Simulation summary

| formula | space group | system | functional | remark | ⁹¹Zr Fermi contact term A_iso [MHz] |
|---|---|---|---|---|---|
| baddeleyite (ZrO2) | - | complex of titanium substituting for zirconium and a native oxygen interstitial, charge -1, spin 1/2, about C1 symmetry, nucleus: Zr with 8 O at 2.07 to 2.36 Å, 2.2 Å from the atom with the most spin | PBEsol on HSE06 geometries | this charge is never the stable one; the isotropic part is numerically unsure by about 3 MHz; the isotropic part lacks core polarization | 9.53 |
| ordered Hf0.5Zr0.5O2 | Pc, monoclinic | complex of fluorine substituting for oxygen and scandium substituting for hafnium, polar orthorhombic phase, Hf and Zr in alternate (001) planes, charge +1, spin 1/2, on the O site with 2 Hf and 1 Zr at a mean 2.11 Å, about C1 symmetry, nucleus: Zr with 7 O at 2.09 to 2.24 Å, 2.16 Å from the atom with the most spin | PBEsol on HSE06 geometries | a lower, rearranged state exists; the isotropic part is numerically unsure by about 3 MHz; the isotropic part lacks core polarization | 8.24 |